Calculated properties

With r²SCAN+rVV10, we obtain for a wurtzite Al$_{0.67}$Sc$_{0.33}$N(0001) thin-film capacitor with its top and bottom W(110) electrodes shorted together (8 cation planes thick, ordered alloy with zigzag chains of the rarer cation, bcc W strained to fit the film, abrupt single-domain model, with 1/3 N removed for each outermost cation at its top interface, polarized away from the top interface) (remark: the same calculation in HSE06 missed its lab check) an electron barrier height for polarization directed away from the interface of 0.96 eV, an n-type SBH (polarization into the interface) of 1.48 eV, a Φ$_p$ (P pointing away from the interface) of 2.36 eV and a φ$_{Bp}$ at the interface where P points from the film into the electrode of 1.85 eV.
With RPBE, we obtain for Co-for-Al substitution at the coincidence-site-lattice interface of θ-CuAl$_2$(001) (Al-terminated) and TiN(001) (one solute atom per 0.72 nm², matched at 1:4 surface cells, rotated by 0°, TiN strained by 0.3% and 0.3%) (remark: not checked against measurements; an idealized interface, with no sites tried inside the TiN) a solute segregation energy to the energetically preferred site from a substitutional site in bulk CuAl$_2$ (negative if bound) of -0.91 eV.
With rev-vdW-DF2, we obtain for the reaction SiH$_3$Cl* → SiH$_2$Cl* + H* on Ru/Si-terminated CsCl-type RuSi(110) with 3.1 PF$_3$ per nm² preadsorbed (0.97 nm² cell) (remark: this method missed its lab check on clean surfaces' barriers; it may split as it lands) an activation energy (E$_a$) relative to the adsorbed reactant state of 0.25 eV.
With r²SCAN on r²SCAN+rVV10 geometries, we obtain for the adsorbed product of the step OH* + AcOH → OAc* + H2O on hydroxylated anatase TiO$_2$(001) surface (4.7 terminal OH/nm²) (coverage 0.78 per nm²) (remark: the real surface's full reconstruction is left out; the product may have lower forms) a vacuum level with the adsorbate relative to that of the adsorbate-free surface of -0.13 eV.
With rev-vdW-DF2, we obtain for atomic B on the Ir(100) surface (1.7 B atoms/nm², most stable site) (remark: the real surface reconstructs, unlike this one) a frequency ν of the softest of the three localized B modes with the host held fixed of 379 1/cm, an intermediate frequency among the three frozen-host vibrational modes of the boron atom of 570 1/cm and a highest of the three vibrational frequencies of B (host atoms fixed) of 573 1/cm.
Calculations on HCOO adsorbed on Ru(10-15) precovered with 1.8 (Cp) per nm² (1.69 nm² cell) with rev-vdW-DF2 yield a shortest O-Ru distance (adsorbate O, surface Ru) of 2.09 Å, an O-C bond length of the adsorbed species of 1.27 Å and a C-H bond length of the adsorbed species of 1.11 Å.
With HSE06 hybrid DFT, we obtain for a defect pair of Zr-site Mg and Zr-site Ta (Mg$_{\mathrm{Zr}}$–Ta$_{\mathrm{Zr}}$) in m-zirconium oxide (charge 0, spin 1/2, about C1 symmetry, nucleus: O with 3 Zr at 2.06 to 2.22 Å, 2.64 Å from the atom with the most spin) (remark: this charge is never the stable one) a ¹⁷O hyperfine coupling (A$_{xx}$ + A$_{yy}$ + A$_{zz}$)/3 of -14.5 MHz, a ¹⁷O dipolar hyperfine coupling T (A∥ = a$_{iso}$ + 2T) of -10.6 MHz, a ¹⁷O nuclear quadrupole coupling e²Qq/h of -1.40 MHz, an asymmetry parameter η of 0.84, a ∫(ρ↑ − ρ↓) dV over the atom's Voronoi cell of 0.060 electrons and a s-orbital spin population in the atom's PAW sphere of 0.002 electrons.
With r2SCAN meta-GGA, we obtain for B on Si's site next to Ge on Si's site in alpha-quartz SiO2 [P3221] (net spin 1 μB at charge 0 and 0 μB at charge -1) (remark: from an extrapolated curve; such barriers missed their lab check, and real ones can be far lower) a classical thermal barrier for hole capture from the 1D configuration-coordinate model, starting charge state -1 of 0.11 eV.